Simulation summary

Hf₂AlN in R3m, rhombohedral by r2SCAN => density 10.61 g/cm3, mean NN distance 2.404 Å, unit-cell edge length a 3.164 Å, c 21.56 Å, Al-site bond length averaged over the 12 nearest neighbours 3.055 Å
Ga₅NP₂As₂ in R3m, rhombohedral by r2SCAN => density 4.913 g/cm3, mean NN distance 2.262 Å, unit-cell edge length a 3.803 Å, c 46.50 Å, average distance from the Ga site to the atoms in its nearest-neighbour shell 2.321 Å
Rh₃Cd₂In in P4/mmm, tetragonal by r2SCAN => density 11.01 g/cm3, mean NN distance 2.749 Å, unit-cell edge length a 3.192 Å, c 9.596 Å, Cd-site bond length averaged over the 14 nearest neighbours 2.957 Å
In₃AlP₂Bi₂ in P1, triclinic by PBEsol => density 5.991 g/cm3, mean NN distance 2.580 Å, unit-cell edge length a 4.353 Å, unit-cell parameter b 8.356 Å, c 13.66 Å, Bi-site bond length averaged over the 4 nearest neighbours 2.824 Å
ScAgIn2 in Fm-3m by PBEsol => density 7.745 g/cm3, mean NN distance 2.986 Å, unit-cell edge length a 6.896 Å, In-site bond length averaged over the 8 nearest neighbours 2.986 Å
SrSbAsO₆ in P3̄1c, trigonal by r2SCAN => density 5.188 g/cm3, mean NN distance 1.942 Å, unit-cell edge length a 5.093 Å, c 10.84 Å
CaNi₂Pd₂In₆ in Amm2, orthorhombic by r2SCAN => density 8.115 g/cm3, mean NN distance 2.716 Å, unit-cell edge length a 4.259 Å, unit-cell parameter b 7.630 Å, c 13.34 Å, average distance from the In site to the atoms in its nearest-neighbour shell 2.989 Å
Y₃Pd₂Mg₇ in R3̄m, rhombohedral by r2SCAN => density 3.909 g/cm3, mean NN distance 2.897 Å, unit-cell edge length a 5.868 Å, c 27.77 Å, average distance from the Mg site to the atoms in its nearest-neighbour shell 2.904 Å